First-principles data

When Gd2ReO5 (P4/n) is calculated with r2SCAN, the average partial charge on gadolinium by Bader partitioning is 2.20 e, the average partial charge on rhenium by Bader partitioning is 1.95 e and the average partial charge on oxygen by Bader partitioning is -1.27 e.
When Ti4CuAlC2 (P-6m2) is calculated with r2SCAN, the distance between the nearest titanium and carbon atoms is 2.10 Å, the distance between the nearest titanium and copper atoms is 2.74 Å and the distance between the nearest titanium and aluminum atoms is 2.88 Å.